Calculated properties

We ran rev-vdW-DF2 on *MoCl5 + *B → *MoCl4 + *BCl on Mo(110) (remark: this method missed its lab check; a lower path, on which other bonds change too, may exist; only an estimate, as no saddle converged) and found that its activation barrier from the separately adsorbed reactants is 0.69 eV.